PET-OMAD-S (machine-learned potential) run on B6N3Sb2P (P31m) (remark: doubtful: the cell and its end members may not have kept one structure) finished: alloy formation enthalpy from the P3m1 parent compounds B2NP and B2NSb = 34.71 meV/atom